Mg₂Sc₃Ni₃ in #193, point defect Au_Ni, 1 in 12 by HSE06 hybrid DFT => mean density of states in a window of roughly ±0.4 eV centred on E_F 0.614 states/eV per atom
Au10Zn2Bi in P-1, neutral Au vacancy (14-fold site), 26-atom cell by HSEsol => mean density of states in a window of roughly ±0.4 eV centred on E_F 0.274 states/eV per atom
La₂Ir₂Pt₂P₃ in #119, neutral point defect V_Pt, 36-atom cell by r2SCAN meta-GGA => mean density of states in a window of roughly ±0.4 eV centred on E_F 0.355 states/eV per atom
TaIr in #51, point defect Sb_Ta (site 1 of 2), 1 in 12 by optB88-vdW => mean density of states in a window of roughly ±0.4 eV centred on E_F 0.742 states/eV per atom
Ag₆BiPSe₈ in #216 by N12 => mean density of states in a window of roughly ±0.4 eV centred on E_F 0.492 states/eV per atom, alloy formation enthalpy from the P4̄3m parent compounds Ag₃BiSe₄ and Ag₃PSe₄ 25.16 meV atom⁻¹
RhNi₅In₃Sn₃ in #25, point defect Sb_Sn (next to 3 In, 4 Ni and 2 Rh), 1 in 6 by HISS => mean density of states in a window of roughly ±0.4 eV centred on E_F 0.332 states/eV per atom
ordered Mg₀.₅Zn₀.₅Rh₂Ga in #123 by r²SCAN+rVV10 => mean density of states in a window of roughly ±0.4 eV centred on E_F 0.286 states/eV per atom
Ba₂Cu₃O₄Br₂ in #69 by vdW-DF-C09 => mean density of states in a window of roughly ±0.4 eV centred on E_F 0.289 states/eV per atom, largest atomic spin magnetic moment 0.001 μ_B